DFT results

r2SCAN+U run on triclinic F₄KMo (P1̄, no. 2) finished: density of states effective mass for electrons = 3.5 mₑ, conduction band effective density of states Nc at 300 K = 1.7e+20 cm⁻³, energy offset of the next same-spin conduction band = 0.34 eV, mh* = 5.9 mₑ, effective hole mass for density of states calculations = 12 mₑ, effective density of states in the valence band at 300 K = 1e+21 cm⁻³